DFT results

Q: What does r2SCAN give for a complex of a missing Al atom and a N interstitial defect in Al₂Ti (Cmmm, No. 65) (vacancy on the 2b Al site, with the a axis shorter than b)?
A: The relaxation volume (216-site supercell) is -0.6 Å³, the distance from the defect atom to the nearest Al atom is 1.96 Å, the distance from the N defect atom to the center of the vacant site is 2.04 Å and the Bader charge of the N defect atom is -2.20 e.

Task: estimate the PBEsol on rescaled r2SCAN geometries result for a free-standing [100] NW (diameter 2.1 nm) of AlPt (P2₁3, No. 198) (116 atoms per repeat, as Al58Pt58, 300 K, current along the wire) (remark: not checked against measurements; the k-mesh may miscount a channel).
Answer: ballistic conductance (Fermi level shifted by -0.2 eV) 8.29 G₀, ballistic conductance (Fermi level shifted by -0.1 eV) 8.10 G₀, ballistic conductance (Fermi level shifted by +0.1 eV) 5.96 G₀ and ballistic conductance (Fermi level shifted by +0.2 eV) 6.05 G₀